DFT results

At the B2GP-PLYP-D3(BJ)//ωB97X-D3(BJ) level, the gas-phase dissociative electron attachment e⁻ + CuEt → Cu⁻ + C2H5 (remark: not checked against measurements) shows a minimum energy thermochemically required for the reaction at 0 K of 1.13 eV.
At the LAK on r2SCAN geometries level, an O atom (bonded to 3 In and 1 Zn at 2.04 to 2.24 Å) in low-density a-InGaZnO4 (ρ = 5.24 g/cm³) (sample 6, generated by quenching, no defect introduced) (remark: such values missed their lab check; a learned potential made the glass) shows a ¹⁷O quadrupole coupling C_Q (eQV_zz/h) of 1.99 MHz.